Simulation summary

Compound, Space group, Functional, Remark, Electron effective mass [m_e]
HfMnRhGe, F4̄3m, r²SCAN, -, 1.84
NaCu2VS4, P-42m, HSE, doubtful, 2.85